MgZnGa6 in P4/mmm was studied in vdW-DF3-opt1, where its DOS within ~0.2 eV of EF equals 0.360 states/eV per atom.
GaAl6As7 in R3m was studied in PET-OMat-S (machine-learned potential) (remark: without LO-TO splitting), where its highest-frequency Γ mode without LO–TO splitting equals 376 cm-1.
ordered In0.6Ga0.2Al0.2P in Cm (under 4 GPa) was studied in DFT-r2SCAN, where its atomic volume equals 22.4 A^3/atom.
Sr2PtAl in R3m (uniaxial [11-20] strain of -2%) was studied in DFT-HSE06, where its atomic volume equals 34.1 A^3/atom.
Within r2SCAN+D3(BJ)-ATM, ZnSi in R-3m (on the lattice of ZnAl) (remark: doubtful) is found to have an average vF of 11.31 10⁵ m/s.
Within HISS+SOC, VPd2Au in P4/mmm (uniaxial [100] strain of +1.5%) is found to have a calculated band gap of 0.00 eV.
IrRh3 in Pm-3m was studied in DFT-r2SCAN, where its room-temperature resistivity equals 5.8 micro-ohm cm.
Within vdW-DF3-opt1, Cs3Au2I in P4/mmm is found to have an orientationally averaged effective hole mass (harmonic average) of 0.330 m_0.
Within DFT-r2SCAN, HfCuZn in P-6m2 is found to have an in-plane ρλ product of 11.85 10⁻¹⁶ Ω m² and a ρ0 × λ (∥ c) of 5.456 10⁻¹⁶ Ω m².
W3TaRh2 in Fmm2 was studied in PET-MAD-S 1.6 (machine-learned potential), where its formation enthalpy equals 0.02 eV atom⁻¹.
Within DFT-PBEsol, Y2NiGe in Amm2 (remark: without LO-TO splitting) is found to have a highest-frequency Γ mode without LO–TO splitting of 212 cm-1.
Within DFT-HSE06, MgPb3SnSe5 in R3m (lattice parameters set to MgPb3SnS5 values) is found to have a DOS within ~0.2 eV of EF of 0.013 states/eV per atom.